First-principles data

A neutral Bi vacancy in RbInBiH in R3m (32-atom cell, from the pure elements) was studied in GGA-PBEsol, where its E_form equals 1.8 eV. V_Se× (3-fold site) in NaAlSe₂ in C2/m, No. 12 (32-atom supercell, referenced to the pure elements) was studied in PET-OMat-S (machine-learned potential), where its E_form equals 3.2 eV. Within r²SCAN, a neutral Ti vacancy (site 3 of 3) in ZrTi3C2S2 in P3m1 (32-atom cell, from the pure elements) is found to have an E_form of 4.8 eV. Within MACE-MPA-0 (machine-learned potential), V_Si× (site 4 of 6) in SnSi₆ in C2/m, No. 12 (42-atom host supercell, Sn-rich regime) is found to have an E_form of 2.9 eV. Within r²SCAN, Y_In× in Y₃RhPd₂In₂Sn in Cm, No. 8 (27-atom supercell, referenced to the pure elements) is found to have an E_form of 0.5 eV. Within r2SCAN+D3(BJ)-ATM, V_Sn× in Cu₃Sn in I4/mmm, No. 139 (32-atom host supercell, Sn-rich regime) (remark: doubtful) is found to have an E_form of 1.0 eV. Vac_C× (site 4 of 6) in VSiC₂ in P3m1, No. 156 (48-atom supercell, referenced to the pure elements) was studied in SevenNet-0 (machine-learned potential), where its E_form equals 1.1 eV. A neutral H interstitial in Zr2TaMoC4 in P1 (32-atom cell, from the pure elements) was studied in HSE (remark: doubtful: it includes the strain energy of another functional's geometry), where its E_form equals 0.7 eV. Within GGA-PBEsol, V_As× (site 4 of 5) in InGaAl₃As₅ in Cm, No. 8 (30-atom supercell, referenced to the pure elements) is found to have an E_form of 3.4 eV. Al_U× in UAu₂Al₂ in Cmme, No. 67 (30-atom supercell, referenced to the pure elements) was studied in PBEsol+D4 (remark: not the ground state; doubtful: it includes the strain energy of another functional's geometry), where its E_form equals 1.1 eV. V_Rh× (site 1 of 4) in Rh₈Pt₃ in C2/m, No. 12 (33-atom host supercell, Rh-rich regime) was studied in r²SCAN, where its E_form equals 1.2 eV. V_In× (site 1 of 4) in In₄Ga₂P₅As in Pm, No. 6 (24-atom supercell, referenced to the pure elements) was studied in HSE (remark: doubtful: it includes the strain energy of another functional's geometry), where its E_form equals 4.4 eV. Na_Tl× in Na₂LiTlCl₆ in R3, No. 146 (40-atom supercell, referenced to the pure elements) was studied in r²SCAN, where its E_form equals 1.4 eV. Within r2SCAN+D3(BJ)-ATM, a neutral Ge-on-Ti antisite (14-fold site) in Ti5Ge3 in Fmmm (32-atom cell, Ti-rich) is found to have an E_form of 4.2 eV. V_Sc× in ScHfAg₄ in P4/mmm, No. 123 (24-atom supercell, referenced to the pure elements) was studied in HSE (remark: doubtful: it includes the strain energy of another functional's geometry), where its E_form equals 2.7 eV. La_Pt× (site 1 of 2) in La₅Pt₂Sn in Fmmm, No. 69 (32-atom supercell, referenced to the pure elements) was studied in rev-vdW-DF2 (remark: doubtful: it includes the strain energy of another functional's geometry), where its E_form equals 3.4 eV.